crystal	system	functional	remark	Si-Si distance at the transition state (a bond that the reaction forms) [Å]	C-Si distance at the transition state (a bond that the reaction forms) [Å]	Si-C distance at the transition state (a bond that the reaction breaks) [Å]	lower bound on the transition state's imaginary frequency [cm-1]
otherwise H-passivated Si(001)-2×1 surface with rebonded SB steps	reaction SiH3CH3(g) → SiH3* + CH3* (dissociative adsorption) at the two atoms of the upper terrace's last dimer (bare Si and bare Si), in-plane supercell area 4.73 nm²	r²SCAN+rVV10	a bare dimer is flat rather than buckled in some state	2.47	2.66	1.96	150